{"formula": "LaMg₂InSn", "sg": "Cmcm, no. 63", "xc": "DFT-r2SCAN", "formation energy [eV per atom]": -0.43}
{"formula": "AuSb2", "sg": "Cmcm", "xc": "r2SCAN+rVV10", "states at the Fermi level per eV per atom of its element (Au 5d)": 0.082, "states at the Fermi level per eV per atom of its element (Sb 5s)": 0.039, "states at the Fermi level per eV per atom of its element (Sb 5p)": 0.50}
{"formula": "PaGeO4Br", "sg": "C2/m", "xc": "DFT-r2SCAN", "field gradient Vzz (Br) [×10²¹ V/m²]": -12.9, "field gradient's asymmetry (Br)": 0.96, "quadrupole coupling size (Br) [MHz]": 96.2, "highest NQR line (Br) [MHz]": 55.0}
{"formula": "LiCaMnCl₅", "sg": "C2/c, no. 15", "xc": "DFT-HSE06", "calculated least direct gap [eV]": 5.94}
{"formula": "Rb₃PmAc₂Se₆", "sg": "C2/m, no. 12", "xc": "r2SCAN+rVV10 shifted to the HSE06 gap", "refractive index at 589 nm (perpendicular to the ab plane)": 2.23, "refractive index at 589 nm (along b)": 2.36, "refractive index at 589 nm (along a)": 2.36}
{"formula": "Ti₂WPd", "sg": "P4/mmm, no. 123", "xc": "DFT-r2SCAN", "field gradient Vzz (Ti) [×10²¹ V/m²]": 1.29, "field gradient's asymmetry (Ti)": 0.00, "quadrupole coupling size (Ti) [MHz]": 7.68, "highest NQR line (Ti) [MHz]": 1.65, "field gradient Vzz (W) [×10²¹ V/m²]": 24.2, "field gradient's asymmetry (W)": 0.00}
{"formula": "CuMnIn₄S₈", "sg": "R3m, no. 160", "xc": "DFT-r2SCAN", "formation energy [eV per atom]": -0.75}
{"formula": "PbBiMnO6", "sg": "P-31c", "xc": "DFT-r2SCAN", "mean Bader basin volume (Pb) [Å³]": 17.7, "mean Bader basin volume (Bi) [Å³]": 13.0, "mean Bader basin volume (Mn) [Å³]": 6.7, "mean Bader basin volume (O) [Å³]": 13.3}
{"formula": "Sr₂Zn₃InGa₄", "sg": "P4̄m2, no. 115", "xc": "DFT-r2SCAN", "nearest neighbours (Zn–Ga) [Å]": 2.51, "nearest neighbours (In–Ga) [Å]": 2.72, "nearest neighbours (Sr–Ga) [Å]": 3.31}
{"formula": "Co2HfGa", "sg": "Fm-3m", "xc": "DFT-r2SCAN", "electrons per atom (filled shells, Co 3d)": 7.8, "band centre from the Fermi level (filled shells, Co 3d) [eV]": -2.27, "electrons per atom (filled shells, Hf 5d)": 3.3, "band centre from the Fermi level (filled shells, Hf 5d) [eV]": -2.94, "electrons per atom (filled shells, Ga 4s)": 1.1, "band centre from the Fermi level (filled shells, Ga 4s) [eV]": -7.70}
{"formula": "LiGaBr₃", "sg": "P2₁/m, no. 11", "xc": "r2SCAN+rVV10 shifted to the HSE06 gap", "refractive index at long wavelengths": 1.94, "electronic permittivity": 3.77, "refractive index at 589 nm": 2.00, "birefringence at long wavelengths": 0.023, "birefringence at 589 nm": 0.012, "Abbe number": 23}
{"formula": "B2 TmCd", "xc": "DFT-r2SCAN", "shear modulus [GPa]": 32.8, "Young's modulus [GPa]": 84.4, "Poisson ratio": 0.29, "density [g/cm³]": 9.47, "hydrostatic bulk modulus [GPa]": 66.6, "universal anisotropy index": 1.7}